Formula	Case	Functional	Remark	Result
amorphous 1:2:1 indium-gallium-zinc oxide	Ga atom (neighbours O at 1.94, 1.94, 2.00 and 2.09 Å; nearest metal Zn at 2.90 Å; 1.97 Å from the defect) with the most spin in its sphere at an O vacancy holding two H (charge +1; as H2; the missing O was bonded to 1 In, 1 Ga and 1 Zn; nearest metals Ga at 2.0 Å, Zn at 2.0 Å, In at 2.9 Å, Ga at 3.1 Å and Ga at 3.2 Å)	LAK on r²SCAN geometries	not checked against measurements; a learned potential made the glass; the isotropic part lacks core polarization; this form is never the stable one in HSE06	⁶⁹Ga isotropic hyperfine coupling constant 2074 MHz; gallium-69 principal hyperfine value of least magnitude 2001 MHz; gallium-69 principal hyperfine parameter A of intermediate magnitude 2002 MHz; gallium-69 principal hyperfine parameter A of largest magnitude 2219 MHz
(2×1)-reconstructed silicon (100) surface with one chlorine atom bonded to each dimer atom	one impact of a neutral 50 eV Ar atom, incident at 55° from the normal, on a line that passes 1.76 Å from Cl 1.9 Å above the top and 0.50 Å from Cl 1.9 Å above the top, slab at 0 K, at the moment of the greatest force on the projectile	r²SCAN molecular dynamics	one trajectory, not a mean	force experienced by the projectile 53.1 eV/Å; distance between the projectile and the nearest Cl atom 1.43 Å; depth of the incident particle beneath the highest host atom (negative when above) -2.76 Å; instantaneous projectile kinetic energy 15.08 eV
wurtzite-phase GaN (0001) layer between two grounded Ti (0001) contacts	8 cation planes thick, hcp Ti strained to fit the film, single domain	r²SCAN+rVV10	not checked against measurements	lower principal epitaxial strain of the electrode on the film (tensile positive) -4.1 %; highest eigenvalue of the in-plane strain tensor of the electrode matched to the film (tension positive) -4.1 %
amorphous 2:1:3 indium-gallium-zinc oxide	O atom (bonded to 2 Ga and 1 Zn; 2.95 Å from the defect) at interstitial H (charge -1; as H on metal; nearest metals Ga at 1.6 Å, Ga at 2.0 Å, Zn at 2.6 Å, Zn at 3.1 Å and In at 3.3 Å)	HSE06 on r²SCAN geometries	such values missed their lab check; a learned potential made the glass; usually not the lowest form at this charge	oxygen-17 quadrupolar coupling C_Q 4.46 MHz
4H-SiC	In_C, 4H polytype, hexagonal (h) C site, charge +2, 3 unpaired electrons, no free-carrier scattering, 1e20 defects/cm³	HSE06 (partly with r²SCAN force constants) + T-matrix and Boltzmann transport	the same calculation in r2SCAN missed its lab check on dopants that give free carriers; the defect's scattering is probably a little low; leaves out scattering by the defect's spin or reorientation; from a small supercell, whose images affect the defect strongly	average rate of phonon scattering by defects at 2 THz from bond-stiffness changes alone 0.35 ns⁻¹; average rate of phonon scattering by defects at 3 THz from bond-stiffness changes alone 1.9 ns⁻¹; average rate of phonon scattering by defects at 4 THz from bond-stiffness changes alone 8.3 ns⁻¹; average rate of phonon scattering by defects at 6 THz from bond-stiffness changes alone 250 ns⁻¹; average rate of phonon scattering by defects at 8 THz from bond-stiffness changes alone 160 ns⁻¹; average rate of phonon scattering by defects at 12 THz from bond-stiffness changes alone 120 ns⁻¹
pair of neutral Ti and Ir atoms in vacuum	lowest electronic state found, relative to the separate atoms	scalar-relativistic r²SCAN	not checked against measurements	interaction potential at an internuclear distance of 0.3 Å 9491.5 eV; interaction potential at an internuclear distance of 0.35 Å 6347.1 eV; interaction potential at an internuclear distance of 0.4 Å 4340.7 eV; interaction potential at an internuclear distance of 0.45 Å 3041.8 eV; interaction potential at an internuclear distance of 0.5 Å 2189.5 eV; interaction potential at an internuclear distance of 0.6 Å 1204.9 eV
amorphous indium zinc oxide with an atomic In:Zn ratio of 1:1	O atom (bonded to 2 In and 1 Zn; 2.82 Å from the defect) at an O vacancy (charge +2; the missing O was bonded to 3 In and 2 Zn; nearest metals In at 2.0 Å, In at 2.4 Å, Zn at 2.5 Å, Zn at 2.7 Å and In at 2.7 Å)	HSE06 on r²SCAN geometries	such values missed their lab check; a learned potential made the glass	oxygen-17 quadrupolar coupling C_Q 4.02 MHz
amorphous In-Ga oxide (In:Ga = 1:1)	Ga atom (neighbours O at 1.81, 1.82, 1.87 and 1.93 Å; nearest metal Ga at 2.91 Å; 3.95 Å from the defect) at an O vacancy (charge +2; the missing O was bonded to 4 In; nearest metals In at 2.1 Å, In at 2.2 Å, In at 2.5 Å, In at 2.7 Å and Ga at 3.7 Å)	HSE06 on r²SCAN geometries	such values missed their lab check; a learned potential made the glass; the sign means little, as η is near 1	C_Q(⁷¹Ga) 15.1 MHz; ηQ 0.88
baddeleyite-type HfO2	F_O–F_O, charge -1, spin 1/2, on the O site with 3 Hf at a mean 2.08 Å and the O site with 3 Hf at a mean 2.08 Å, about C1 symmetry, nucleus: O with 4 Hf at 2.13 to 2.19 Å, 2.18 Å from the atom with the most spin	PBEsol on HSE06 geometries	the sign means little, as η is near 1	oxygen-17 quadrupole coupling constant (QCC) -1.11 MHz
amorphous carbon hydrogenated to 36 at.% H (model composition C96H54)	one NH3 molecule, at one cell's lowest site, centred 2.31 Å from the nearest atom of the undisturbed glass, closest contact H to H 2.04 Å	rev-vdW-DF2 on r²SCAN+rVV10 geometries	not checked against measurements; the glass is a bond-switching model; for the intact gas, which may also react with the glass	insertion energy (from the gas phase, negative when bound) -0.27 eV
gaseous InH2Et	name: ethyldihydridoindium	binary-encounter-Bethe (BEB) theory on Hartree-Fock orbitals with an ωB97M-V threshold	not checked against measurements	total electron ionization cross section at 70 eV 10.6 Å²; total electron ionization cross section at 100 eV 10.3 Å²; total electron ionization cross section at 200 eV 8.24 Å²; total electron ionization cross section at 500 eV 4.94 Å²; total electron ionization cross section at 1000 eV 3.04 Å²
amorphous WO3 with 4.1 OH per nm² (a model of tungsten's native oxide)	bis(ethylcyclopentadienyl)ruthenium adsorbed on a full inhibitor layer of (dimethylamino)trimethylsilane (bound by SiMe3(NMe2) + H* → SiC3H9* + C2H7N; 2.7 per nm²), 1.46 nm² cell	transition-state theory on HSE06-D3(BJ)//r²SCAN+rVV10	not checked against measurements; one patch of a glass that a learned potential made; with estimated vibrations	Arrhenius Ea for molecular desorption at 250 °C 0.64 eV; log10 of the rate constant for non-dissociative desorption in s⁻¹ at 150 °C 10.6; log10 of the rate constant for non-dissociative desorption in s⁻¹ at 250 °C 12.1; log10 of the rate constant for non-dissociative desorption in s⁻¹ at 350 °C 13.1
Al(C2H5)3Br adsorbed on Al3Sc(111) exposing both Al and Sc atoms	-	r²SCAN+rVV10//rev-vdW-DF2	the same calculation in rev-vdW-DF2 missed its lab check	formation energy taking Al(s), HBr(g), CH4(g) and H2(g) as the reference states 1.97 eV
reaction Ru(C6H6)(chd)* → Ru(cyclo[CH2CHCHCHCHCH])(C6H6)* + H* on Ru(0001) precovered with 1.3 chd per nm²	1.59 nm² cell, chd: 1,3-cyclohexadiene	r²SCAN+rVV10//rev-vdW-DF2	the same calculation in rev-vdW-DF2 missed its lab check on clean surfaces' barriers; the search may have missed a lower arrangement of the layer; any barrier to entering the layer is left out	transition-state energy referenced to the vapour-phase reactant -0.45 eV
pair of neutral Cu and Ta atoms in vacuum	lowest electronic state found, the interaction energy over the bare nuclei's repulsion	scalar-relativistic r²SCAN	not checked against measurements; lacks spin-orbit coupling, which matters here	screening function at r = 1 Å 0.00468; screening function at r = 1.1 Å 0.00312; screening function at r = 1.2 Å 0.00207; screening function at r = 1.3 Å 0.00137; screening function at r = 1.4 Å 0.000895; screening function at r = 1.5 Å 0.000567
solid In(dmap)2(Me)	molecular crystal, space group P-1, 2 formula units per primitive cell, hypothetical packing copied from the Ga analogue	PBE0-D4//rev-vdW-DF2	the same calculation in rev-vdW-DF2 missed its lab check on differences between like compounds	static-lattice sublimation energy 94.8 kJ/mol; estimated sublimation enthalpy ΔH_sub at 298 K (static ΔE_sub − 2RT) 89.9 kJ/mol; change in D4 dispersion energy on sublimation (static, gas minus crystal) 98.1 kJ/mol
amorphous InGaZnO4	O atom (bonded to 1 In, 1 Ga and 1 Zn; 3.60 Å from the defect) at interstitial H (charge -1; as a hydroxyl; nearest metals Zn at 2.3 Å, Ga at 2.5 Å, Zn at 2.8 Å, Ga at 2.9 Å and Ga at 3.2 Å)	r²SCAN	such values missed their lab check; a learned potential made the glass; it may ionize in a larger cell; metals trap two of the electrons, and in HSE06 such forms are almost never as stable as charge +1; includes a lasting rearrangement of the glass	oxygen-17 quadrupolar coupling C_Q -3.30 MHz; ηQ 0.72
amorphous 1:1:2 indium-gallium-zinc oxide	O atom (of those within 4 Å) whose 1s level changes most at an O vacancy (charge 0)	LAK on r²SCAN geometries	such values missed their lab check; a learned potential made the glass; some sites may ionize in a larger cell; some sites aren't minima in HSE06; some sites include a lasting rearrangement of the glass	site-averaged magnitude of C_Q for ¹⁷O (21 sites) 2.69 MHz; min abs(C_Q) of ¹⁷O over 21 sites 0.88 MHz; max abs(C_Q) of ¹⁷O over 21 sites 5.21 MHz; standard deviation (1σ) of the magnitude of the ¹⁷O quadrupolar coupling constant C_Q over 21 sites 1.08 MHz; size of the quadrupole coupling C_Q of ¹⁷O (mean over the 4 sites where it's bonded to 1 In, 1 Ga and 2 Zn) 2.65 MHz; mean abs(C_Q) of ¹⁷O bonded to 1 In and 3 Zn (3 sites) 1.32 MHz
cyclo[C(CHCH3)CHCHCHCH](ads) + O(ads) → cyclo[C(CHCH2)CHCHCHCH](ads) + OH(ads) on Ir(211)	-	harmonic transition-state theory on optB88-vdW//rev-vdW-DF2	the same calculation in rev-vdW-DF2 missed its lab check on barriers	log10 of the site-normalized forward rate constant in s⁻¹ at unit coverages, 200 °C 0.2; log10 of the site-normalized forward rate constant in s⁻¹ at unit coverages, 300 °C 2.4; log10 of the site-normalized forward rate constant in s⁻¹ at unit coverages, 400 °C 4.0; log10 of the backward rate constant in site⁻¹ s⁻¹ at 300 °C and unit coverages 0.9
surface reaction CCHCHCHCO_ads → CHCHCHC_ads + CO_ads over Rh(111)	-	harmonic transition-state theory on optB88-vdW//rev-vdW-DF2	the same calculation in rev-vdW-DF2 missed its lab check on barriers	log₁₀ of the forward rate constant kf (s⁻¹) at 200 °C 6.6; log₁₀ of the forward rate constant kf (s⁻¹) at 300 °C 7.9; log₁₀ of the forward rate constant kf (s⁻¹) at 400 °C 8.8; log10 of the backward rate constant in site⁻¹ s⁻¹ at 300 °C and unit coverages 1.0
gaseous MgF2	name: magnesium difluoride	B2GP-PLYP-D3(BJ)//ωB97X-D3(BJ)	not checked against measurements	ionization energy (adiabatic) 12.87 eV; VEA 0.35 eV; adiabatic electron affinity (AEA) 0.72 eV; VDE (anion) 1.36 eV
complex formation step C3H4N2 + [Ru(C3H4N2)(H2O)5]³⁺ ⇌ [Ru(C3H4N2)2(H2O)4]³⁺ + H2O in aqueous medium	ligand, in any protonation state: pyrazole	PBE0-D3(BJ)/SMD//B3LYP-D4 with 12 explicit outer waters	the same calculation in ωB97M-V/SMD missed its lab check; the method's mean absolute error on like measurements is 2.2 log units	base-10 logarithm of the binding constant K at 25 °C 8.6
Zn/Si co-substituted wurtzite GaN with cation-site fractions of 8.33% Zn and 8.33% Si	(0001) film at -2% biaxial strain, one quasi-random Ga40Zn4Si4N48 cell, single domain	GGA-PBEsol	not checked against measurements	elastic constant C11 372 GPa; elastic constant C12 157 GPa; elastic constant C13 104 GPa; elastic constant C33 415 GPa; elastic constant C44 86 GPa
gas-phase reaction Hf(CH3)2Cp2 + Si(OH)(NH2)3 → Hf(OSi(NH2)3)(CH3)2Cp + CpH	second reactant: a molecular model of a silanol on nitride; surface modeled: silicon nitride	ωB97M-V//ωB97X-D3(BJ)	-	transmission coefficient κ (Eckart tunneling, highest TS, 100 °C) 3.5; transmission coefficient κ (Eckart tunneling, highest TS, 200 °C) 2.1; transmission coefficient κ (Eckart tunneling, highest TS, 300 °C) 1.6; transmission coefficient κ (Eckart tunneling, highest TS, 400 °C) 1.4